r2SCAN+rVV10 run on intermetallic Rh2Ni in No. 59 finished: electronic DOS in a window of about ±0.2 eV centered on the Fermi energy = 1.115 states/eV per atom, spin polarization near the Fermi level = -11.33 %, largest local magnetic moment (spin contribution) = 0.888 μB
DFT-HSE06 run on intermetallic Zr4Ni4LiAg in No. 83 (remark: doubtful: it includes the strain energy of another functional's geometry) finished: energy of mixing ΔE_mix (reference states: Zr2Ni2Ag and Zr2Ni2Li, both in space group P4/mbm) = -5.588 meV atom⁻¹
MACE-MPA-0 (machine-learned potential) run on BaPdSi (barium palladium silicide) in No. 198, (001) face, 10.0 Å thick film finished: E_surf = 0.79 J m⁻²
DFT-r2SCAN run on matlockite-type BaFI in P4/nmm, S substituting for I, 12.5% S finished: unit-cell edge length a = 4.622 angstrom, cell length c = 8.108 angstrom, average nearest-neighbor distance at the 18-coordinate dopant site = 3.928 angstrom, relative variation of the volume per atom = -1.257 %
r2SCAN+rVV10 run on intermetallic Rh7Co2(10-10) surface in No. 162, 7.9 Å thick film (remark: not the ground state) finished: vacuum work function = 4.48 eV
DFT-PBEsol run on intermetallic Rh2NiAl4(0001) surface in No. 166, 13.3 Å thick film finished: vacuum work function = 4.31 eV
DFT-r2SCAN run on Mg3Cd3Zn2S8 in P-4, Li substituting for Mg (site 1 of 2), 1 in 6 finished: unit-cell edge length a = 5.626 angstrom, cell length c = 11.45 angstrom, average nearest-neighbor distance at the 4-coordinate dopant site = 2.424 angstrom, relative variation of the volume per atom = -0.682 %
r2SCAN+rVV10 run on intermetallic W6Ag in No. 148 finished: volume = 15.9 Å³/atom